DFT results

r2SCAN gives Ru_Si at the coincidence-site interface between C54 TiSi₂(001) and TiN(111) terminated by Ti (1 solute per 1.38 nm², 7:19 surface-cell coincidence, twist 4.2°, TiN strain -3.1% and -3.6%, axes set so that a < b < c) (remark: not checked against measurements; an idealized interface, with no sites tried inside the TiN; may depend strongly on the coverage; the host has moments that may be an artifact; the interface was relaxed in a higher electronic state; the conductor would break within itself first) a free-surface segregation energy from a substitutional site in bulk TiSi2 (negative if bound) (solute on the TiSi2 fracture surface) of -2.06 eV.